Crystal & Symmetry & Theory & Energy of formation [eV/atom] \\
\hline
SrZnNpO$_5$ & C2/c, monoclinic & r2SCAN & -2.81 \\
Cs3Li2UCl9 & P-3m1 & r2SCAN+U & -2.21 \\
IrAl3 & P63/mmc & r2SCAN & -0.74 \\
Nb$_2$Mn$_3$Si & P6$_3$/mmc, hexagonal & r2SCAN & -0.31 \\
Co$_2$CrTi$_3$(PO$_4$)$_6$ & R3, rhombohedral & r2SCAN+U & -2.59 \\
Li$_3$Fe$_4$CrO$_8$ & C2/m, monoclinic & r2SCAN+U & -1.91 \\
Cs$_2$CdBrCl$_3$ & Immm, orthorhombic & r2SCAN+rVV10 & -1.90 \\
InCrF$_4$ & C2/m, monoclinic & r2SCAN+U+rVV10 & -2.61 \\
MgNi2RhN & P4/mmm & r2SCAN & -0.20 \\
Tl$_4$OBrCl & P2$_1$/m, monoclinic & r2SCAN+rVV10 & -0.88 \\
Mg$_{30}$NiAlO$_{32}$ & P4/mmm, tetragonal & r2SCAN+U & -2.97 \\
Ti2Pd2Pt & Cmcm & r2SCAN & -0.79 \\
La2YS3 & I4/mmm & r2SCAN & -2.35 \\
Ag$_2$CuP$_4$O$_{12}$ & C2/c, monoclinic & r2SCAN+U & -1.93 \\
SrBe$_2$As$_2$ & P$\bar{3}$m1, trigonal & r2SCAN & -0.72 \\
Ti$_3$MnRh$_4$ & P4/mmm, tetragonal & r2SCAN & -0.76 \\
SrMgAl & Imma & r2SCAN & -0.17 \\
K2ZrSi3O9·H2O & P212121 & r2SCAN & -2.73 \\
C$_{14}$H$_{16}$Ag$_2$F$_6$N$_6$O$_8$S$_2$ & C2/m, monoclinic & r2SCAN+rVV10 & -0.56 \\
Zr2V3Ir & R-3m & r2SCAN & -0.48 \\
BaSr$_2$Ag$_9$ & R$\bar{3}$m, rhombohedral & r2SCAN & -0.20 \\
CrMn$_3$N & Pmn2$_1$, orthorhombic & r2SCAN & -0.25 \\
BaLa$_5$Cr$_5$TiO$_{18}$ & P3, trigonal & r2SCAN+U & -3.23 \\
Ti$_4$ZnSnC$_2$ & P$\bar{6}$m2, hexagonal & r2SCAN & -0.71 \\